Simulation summary

## orthorhombic ZrCaO₃ (space group Pnma), holes
HSE06+SOC results
highest power factor over relaxation time (300 K): 18 ×10¹⁰ W/(m K² s)
highest power factor over relaxation time (600 K): 36 ×10¹⁰ W/(m K² s)

## tetragonal Ga₂Ru₄MgSc (space group P4/mmm)
r2SCAN meta-GGA results
Curie temperature: 128 K

## monoclinic Cu₂Pt₃Pd₄ (space group C2/m)
r2SCAN meta-GGA results
field gradient's asymmetry (Cu): 0.11

## orthorhombic ZnPtIrCa₂ (space group Imm2)
r2SCAN meta-GGA results
field gradient Vzz (Ir): -31.9 ×10²¹ V/m²
field gradient's asymmetry (Ir): 0.48

## cubic HfCa₆O₈ (space group Fm-3m), point defect Nb_Hf, in the growth that favours it most
r2SCAN with HSE06 band edges results
formation energy with Fermi level at valence band top (charge +1): -3.96 eV
formation energy with Fermi level at valence band top (charge 0): 0.60 eV
formation energy with Fermi level at valence band top (charge -1): 5.68 eV
formation energy with Fermi level at valence band top (charge -2): 11.17 eV
formation energy with Fermi level at valence band top (charge -3): 17.94 eV

## Ga2O(PO4) (space group P-1)
r2SCAN meta-GGA results
gap slope with pressure: 44.8 meV/GPa
calculated gap slope with log volume: -4.00 eV
calculated least direct gap slope with log volume: -4.27 eV
hydrostatic bulk modulus: 89.4 GPa

## tetragonal Rh₄CrMg₃ (space group P4/mmm)
r2SCAN+SOC results
magnetic anisotropy constant: 0.14 MJ/m³
magnetic anisotropy energy: 0.10 meV per magnetic atom

## monoclinic AuCuO₂ (space group C2/m)
r2SCAN meta-GGA results
quadrupole coupling size (Au): 363 MHz
highest NQR line (Au): 185 MHz